{"compound": "splitting of surface-bound NH3 into surface-bound NH2 and H on the molybdenum (110) surface already carrying 2.3 cyclopentadienyl ligands per square nanometer", "system": "1.75 nm² of surface per periodic cell", "method": "rev-vdW-DF2", "remark": "this method missed its lab check on clean surfaces' barriers; any barrier to entering the layer is left out", "ETS − E(gas-phase reactant) [eV]": -0.19}